Simulation summary

According to the study of doping limits (r²SCAN, against HSE06's band edges), ordered CdSe$_{0.8}$S$_{0.2}$ in I$\bar{4}$ has a p-type Fermi level limit above E$_v$ of -0.10 eV, an n-type Fermi-level limit below E$_C$ of -0.98 eV and a minimum of the electron and hole doping limits of -0.98 eV.
At the the study of doping limits (r²SCAN, against HSE06's band edges) level, Ca$_3$SnSe$_4$ in Cmmm shows a p-type Fermi level limit above E$_v$ of -0.48 eV and an n-type Fermi-level limit below E$_C$ of 1.37 eV.
According to the study of doping limits (r²SCAN+rVV10, against HSE06's band edges), CuHgInTe$_3$ in C222$_1$ has a p-type Fermi level limit above E$_v$ of -0.04 eV and an n-type Fermi-level limit below E$_C$ of 0.20 eV.
At the the study of doping limits (r²SCAN+rVV10, against HSE06's band edges) level, Ag$_2$BeSnTe$_4$ in I$\bar{4}$ shows a p-type Fermi level limit above E$_v$ of -0.12 eV and an n-type Fermi-level limit below E$_C$ of 0.37 eV.
According to the study of doping limits (r²SCAN+rVV10, against HSE06's band edges), CsAs$_3$O$_8$ in C2/c has a p-type Fermi level limit above E$_v$ of 1.42 eV.
At the the study of doping limits (r²SCAN+rVV10, against HSE06's band edges) level, ordered CdTe$_{0.2}$Se$_{0.8}$ in R3m shows a p-type Fermi level limit above E$_v$ of -0.42 eV and an n-type Fermi-level limit below E$_C$ of -0.73 eV.
According to the study of doping limits (r²SCAN, against HSE06's band edges), In5P3Te3 in Cm has a p-type Fermi level limit above E$_v$ of 1.13 eV, an n-type Fermi-level limit below E$_C$ of -0.29 eV and a minimum of the electron and hole doping limits of -0.29 eV.
According to the study of doping limits (r²SCAN, against HSE06's band edges), Cs$_2$Sn$_3$I$_8$ in C2/m has a p-type Fermi level limit above E$_v$ of 0.77 eV and an n-type Fermi-level limit below E$_C$ of 1.56 eV.